Computed values

The (010) surface of Tl2HfSe3 [P21/m] (7.9 Å film) was studied in BLYP, where its ionization potential equals 5.13 eV.

Within rVV10, tetragonal TaTiNb4Ge4 [P4/m, tetragonal] (remark: doubtful: it includes the strain energy of another functional's geometry) is found to have a formation energy of -0.39 eV/atom.